Simulation summary

Compound; Case; Method; Remark; Al-Cl bond length of the adsorbed species [Å]
Al(acac)Cl adsorbed on Al/Sc-terminated Al3Sc(111); acac: acetylacetonate; rev-vdW-DF2; some starts fell apart, so it may be short-lived; 2.19
Al(C2H5)Cl on Al/Ir-terminated IrAl(110); -; rev-vdW-DF2; -; 2.29